First-principles data

| compound | space group | system | method | remark | migration barrier for O by vacancies along the easiest path [eV] |
|---|---|---|---|---|---|
| Sr4CoTaO8 | Cmmm, No. 65 | - | r2SCAN (on a learned potential's structures, which DFT didn't relax again where its forces were small, with any size correction from that potential's own relaxations) | - | 1.52 |
| Ca2Mn3O8 | C2/m, No. 12 | - | r2SCAN (on a learned potential's structures, which DFT didn't relax again where its forces were small, with any size correction from that potential's own relaxations) | here with no correction for the supercell's size | 1.15 |
| orthoferrite samarium ferrite | - | - | r2SCAN+U (on a learned potential's structures, which DFT didn't relax again where its forces were small, with any size correction from that potential's own relaxations) | here with no correction for the supercell's size | 0.62 |
| CuMnO2 | C2/m | ion: O, by: vacancy, directions: 1 | r2SCAN+U (on a learned potential's structures, which DFT didn't relax again where its forces were small, with any size correction from that potential's own relaxations) | here with no correction for the supercell's size | 0.87 |
| wolframite-type manganese tungsten oxide | - | - | r2SCAN+U (on a learned potential's structures, which DFT didn't relax again where its forces were small, with any size correction from that potential's own relaxations) | - | 0.82 |
| SrMoO3 | Imma | ion: O, by: vacancy, directions: 1 | r2SCAN (on a learned potential's structures, which DFT didn't relax again where its forces were small, with any size correction from that potential's own relaxations) | - | 1.63 |
| Li5Fe3Ti2O10 | P-1, No. 2 | ion: O, by: vacancy, directions: 1 | r2SCAN+U (on a learned potential's structures, which DFT didn't relax again where its forces were small, with any size correction from that potential's own relaxations) | here with no correction for the supercell's size | 1.79 |
| inverse spinel nickel gallium oxide | Imma, No. 74 | - | r2SCAN+U (on a learned potential's structures, which DFT didn't relax again where its forces were small, with any size correction from that potential's own relaxations) | - | 1.24 |
| Y5W2O12 | C2/m | - | r2SCAN+U (on a learned potential's structures, which DFT didn't relax again where its forces were small, with any size correction from that potential's own relaxations) | here with no correction for the supercell's size | 1.14 |
| Sr6SnO8 | Fm-3m, No. 225 | - | r2SCAN (on a learned potential's structures, which DFT didn't relax again where its forces were small, with any size correction from that potential's own relaxations) | - | 1.42 |
| BaCrTeO6 | C2, No. 5 | - | r2SCAN (on a learned potential's structures, which DFT didn't relax again where its forces were small, with any size correction from that potential's own relaxations) | here with no correction for the supercell's size | 1.39 |
| Ruddlesden-Popper Ba2PbO4 | I4/mmm | - | r2SCAN (on a learned potential's structures, which DFT didn't relax again where its forces were small, with any size correction from that potential's own relaxations) | - | 0.29 |
| monoclinic gadolinium sesquioxide | C2/m, No. 12 | - | r2SCAN (on a learned potential's structures, which DFT didn't relax again where its forces were small, with any size correction from that potential's own relaxations) | here with no correction for the supercell's size | 0.37 |
| Mn3WO6 | R-3, No. 148 | - | r2SCAN+U (on a learned potential's structures, which DFT didn't relax again where its forces were small, with any size correction from that potential's own relaxations) | here with no correction for the supercell's size | 1.25 |
| inverse trirutile Cr2WO6 | P42/mnm | - | r2SCAN (on a learned potential's structures, which DFT didn't relax again where its forces were small, with any size correction from that potential's own relaxations) | - | 1.66 |
| α-CoV2O6 | C2/m | - | r2SCAN (on a learned potential's structures, which DFT didn't relax again where its forces were small, with any size correction from that potential's own relaxations) | - | 1.39 |
| Mg3NiO4 | Pm-3m, No. 221 | - | r2SCAN+U (on a learned potential's structures, which DFT didn't relax again where its forces were small, with any size correction from that potential's own relaxations) | - | 2.34 |
| Sr3Ga2O6 | P2_1/c, No. 14 | ion: O, by: vacancy, directions: 1 | r2SCAN (on a learned potential's structures, which DFT didn't relax again where its forces were small, with any size correction from that potential's own relaxations) | - | 0.09 |
| zinc molybdenum oxide | P2/c, No. 13 | ion: O, by: vacancy, directions: 1 | r2SCAN+U+rVV10 (on a learned potential's structures, which DFT didn't relax again where its forces were small, with any size correction from that potential's own relaxations) | - | 0.67 |
| BaBi2Ta2O9 | Fmm2 | ion: O, by: vacancy, directions: 1 | r2SCAN (on a learned potential's structures, which DFT didn't relax again where its forces were small, with any size correction from that potential's own relaxations) | here with no correction for the supercell's size | 0.43 |
| LiLa3MnO7 | P2_1/m, No. 11 | - | r2SCAN+U (on a learned potential's structures, which DFT didn't relax again where its forces were small, with any size correction from that potential's own relaxations) | here with no correction for the supercell's size | 0.77 |
| Ca2Sn3O8 | C2/m | ion: O, by: vacancy, directions: 1 | r2SCAN (on a learned potential's structures, which DFT didn't relax again where its forces were small, with any size correction from that potential's own relaxations) | - | 0.95 |
| HfVO4 | P2/c, No. 13 | ion: O, by: vacancy, directions: 1 | r2SCAN (on a learned potential's structures, which DFT didn't relax again where its forces were small, with any size correction from that potential's own relaxations) | here with no correction for the supercell's size | 0.86 |
| Mg2Co3O8 | C2/m | - | r2SCAN (on a learned potential's structures, which DFT didn't relax again where its forces were small, with any size correction from that potential's own relaxations) | here with no correction for the supercell's size | 1.28 |